Simulation summary

Ba$_4$BiO$_6$ (R$\bar{3}$c, #167); r2SCAN+D3(BJ)-ATM (remark: doubtful: it includes the strain energy of another functional's geometry); E$_f$: -2.44 eV/atom
Sr6FeCoC8 (P-1); BEEF-vdW; average DOS within approximately ±0.4 eV of the Fermi level: 0.349 states/eV per atom; spin polarisation in the vicinity of the Fermi level: -20.89 %; maximum site-projected spin moment: 1.159 Bohr magnetons
IrSb (P6$_3$mc, #186); HSE06 (remark: doubtful: it includes the strain energy of another functional's geometry); E$_f$: 0.20 eV/atom
CsAgCdTe$_2$ (I$\bar{4}$m2, #119); evGW0@r2SCAN; calculated minimum vertical band gap: 2.125 eV; optical transition energy (median): 5.552 eV
ZrTlAl$_2$ (P4/mmm, #123); PBEsol; bulk modulus B: 93 GPa
MgZn$_2$O$_3$ (P3m1, #156), +2.4% uniaxial strain along [11-20]; r2SCAN; energy relative to the unstrained structure: 2.571 meV per atom; σ$_{uniaxial}$ (tensile > 0): 2.892 GPa
Zr$_2$PdCu (P4/mmm, #123); HSE06; average DOS within approximately ±0.2 eV of the Fermi level: 0.639 states/eV per atom; Fermi-surface average of v$_F$: 4.465 10⁵ m/s
Fe2P2U (P4/nmm, tetragonal), (001) in-plane biaxial strain of +0.5%; MACE-MPA-0 (machine-learned potential); average volume per atom: 13.5 A^3/atom